Calculated properties

cubic Ca₆MoO₈ (space group Fm3̄m, cubic) was studied in r2SCAN meta-GGA, where its E_f equals -3.00 eV atom⁻¹.